At the LDA on r2SCAN+rVV10 geometries level, a free-standing (001) film of 12 cation layers cut from polar orthorhombic (Pca21) Hf0.5Zr0.5O2 (polar axis c, Hf and Zr in alternate planes, with 2 H2O taken up on each face and 1 × (H⁺ taken off on the positive face and H⁺ added on the negative face) per 26 Å² cell) (remark: not checked against measurements) shows a surface energy (mean of both faces, relative to the crystal and free H2O at 0 K) of -0.61 J/m², an energy relative to the bulk monoclinic (P21/c) phase and free H2O at 0 K of -40.0 meV per cation and an energy of the crystal that it was cut from relative to the bulk monoclinic (P21/c) phase of 43.9 meV per cation.
According to r2SCAN+rVV10, a free-standing (001) film of 5 cation layers cut from non-polar orthorhombic (Pbcn) ZrO2 (indexed on a 5.0 × 5.6 × 5.2 Å cell, bare) (remark: not checked against measurements; the Pbcn crystal isn't quite a minimum) has a surface energy (mean of both faces) of 1.90 J/m², an energy relative to the bulk monoclinic (P21/c) phase of 813.6 meV per cation and a magnitude of the difference between its faces' vacuum levels of 1.15 eV.